Computed values

Crystal  Case  Theory  Remark  Transition-state Si–H bond length for the bond being broken [Å]  Magnitude of the imaginary frequency at the transition state in the rigid-slab approximation [cm⁻¹]  q_ads(TS), net Bader charge [e]  ZPE difference between transition state and initial state [eV]
Si3H8* dissociation to SiH3SiH2SiH2* + H* over Br-precovered (8.8 nm⁻²), Si-terminated C54-TiSi2(111)  A = 1.36 nm²  rev-vdW-DF2  the layer has a lower arrangement that the search missed; the surface itself rearranges; counts from the reactant's rearranged layer; the top may be too high, as its layer is in a higher form than the reactant's; the search may have missed a lower arrangement of the layer; may include a further rebuilding of the surface; the layer is metastable  2.01  862  -0.28  -0.07
SiH3N(CH3)2* → SiH2N(CH3)2* + H* on the Si-terminated TaSi2(10-12) surface with 7.9 CH3/nm² preadsorbed  A = 1.53 nm²  rev-vdW-DF2  the layer has a lower arrangement that the search missed; the surface itself rearranges  2.12  339  -0.80  0.01